Simulation summary

a free-standing (10-10) film of 6 cation layers cut from wurtzite (P63mc) GaN, 2×1 cell, bare, doped with 1 Sc for Ga per 33 Å² cell, dopants in the second cation layer by r2SCAN+rVV10 (remark: not checked against measurements) → mean CN_eff(Sc) 3.9, average bond length d_avg at the Sc site 2.077 Å, average Bader charge of Sc 1.89 e, average change in the vectors between bonded atoms far from any dopant 0.00 Å